monoclinic LiBiP2O7 (space group C2, #5) was studied in DD-r2SCANH with spin-orbit coupling, where its smallest vertical gap relative to the band gap Eg, both from DD-r2SCANH equals 0.12 eV.
rhombohedral Y2O3 (space group R-3c, #167) was studied in DD-r2SCANH with spin-orbit coupling, where its smallest vertical gap relative to the band gap Eg, both from DD-r2SCANH equals 0.10 eV.
Within DD-r2SCANH with spin-orbit coupling, orthorhombic SrAl2S4 (space group Cccm, #66) is found to have a smallest vertical gap relative to the band gap Eg, both from DD-r2SCANH of 0.02 eV.
K2Na4Te3 (space group I4/mmm) was studied in DD-r2SCANH with spin-orbit coupling, where its smallest vertical gap relative to the band gap Eg, both from DD-r2SCANH equals 0.00 eV.